NTa [P-6m2], WC prototype, fully relaxed shear in the (0001)[2-1-10] slip system
functional: DFT-r2SCAN
remark: past the first instability in r2SCAN
stiffness of the softest long-wavelength acoustic wave (at 17.5% shear strain): -42.6 GPa
stiffness of the softest long-wavelength acoustic wave (at 21% shear strain): -570.1 GPa
stiffness of the softest long-wavelength acoustic wave (at 24.5% shear strain): -4611.4 GPa

MgO [Fm-3m], fully relaxed (111)[11-2] shear deformation
functional: DFT-r2SCAN
stiffness of the softest long-wavelength acoustic wave (at 14% shear strain): 52.3 GPa
stiffness of the softest long-wavelength acoustic wave (at 17.5% shear strain): 37.8 GPa

Ta [Im-3m], pulled along [111] under a steady isostatic pressure of 4 GPa, otherwise free to deform, stress and strain zeroed after pressurization
functional: DFT-r2SCAN
remark: the structure may change to another form before the highest stress
stiffness of the softest long-wavelength acoustic wave (at 20% tensile strain): 23.3 GPa

W [Im-3m], sheared along [-1-11] on the (112) plane with hydrostatic pressure held at 8 GPa, remaining stresses relaxed, stress and strain referenced to the hydrostatically compressed crystal
functional: DFT-r2SCAN
stiffness of the softest long-wavelength acoustic wave (at 17.5% shear strain): 4.8 GPa

Ge [Fd-3m], in shear on (111) along [-1-12], other stresses relaxed
functional: DFT-r2SCAN
remark: past the first instability in r2SCAN
stiffness of the softest long-wavelength acoustic wave (at 24.5% shear strain): -5.2 GPa

MoSi2 [I4/mmm], structure type C11b, tensile axis [100], superposed hydrostatic tension held at 2 GPa, other stresses relaxed, hydrostatic state taken as zero stress and strain
functional: DFT-r2SCAN
stiffness of the softest long-wavelength acoustic wave (at 10% tensile strain): 112.3 GPa
stiffness of the softest long-wavelength acoustic wave (at 12.5% tensile strain): 93.3 GPa

CoSi2 [Fm-3m], cubic fluorite phase, isotropic in-plane tensile strain in (100), stress-free along the normal
functional: DFT-r2SCAN
remark: past the first instability in r2SCAN
stiffness of the softest long-wavelength acoustic wave (at 14% biaxial strain): -4.4 GPa
stiffness of the softest long-wavelength acoustic wave (at 16% biaxial strain): -105.8 GPa
stiffness of the softest long-wavelength acoustic wave (at 18% biaxial strain): 0.1 GPa
stiffness of the softest long-wavelength acoustic wave (at 20% biaxial strain): 8.7 GPa

C [Fd-3m], compressed along the [100] axis, cell otherwise free to relax
functional: DFT-r2SCAN
stiffness of the softest long-wavelength acoustic wave (at 24% compressive strain): 116.9 GPa

AlRu [Pm-3m], tensile axis ∥ [211], all other σ_ij = 0
functional: DFT-r2SCAN
remark: run without spin, though a magnetic state lies lower at the highest stress; past the first instability in r2SCAN
stiffness of the softest long-wavelength acoustic wave (at 15% tensile strain): 27.6 GPa
stiffness of the softest long-wavelength acoustic wave (at 17.5% tensile strain): 17.9 GPa

Al [Fm-3m], fully relaxed (111)[1-10] shear deformation
functional: DFT-r2SCAN
remark: past the first instability in r2SCAN
stiffness of the softest long-wavelength acoustic wave (at 17.5% shear strain): 6.8 GPa

AsGa [F-43m], fully relaxed (110)[1-10] shear deformation
functional: DFT-r2SCAN
stiffness of the softest long-wavelength acoustic wave (at 31.5% shear strain): 5.0 GPa

O2Si [P3121], trigonal α-quartz lattice, stretched along [10-10], other strains unconstrained
functional: DFT-r2SCAN
stiffness of the softest long-wavelength acoustic wave (at 42.5% tensile strain): 10.6 GPa